DFT results

compound	symmetry	system	theory	IP [eV]
MgPbO2(100) slab	P4/nmm	8.0 Å film	HSE06@PBE	5.7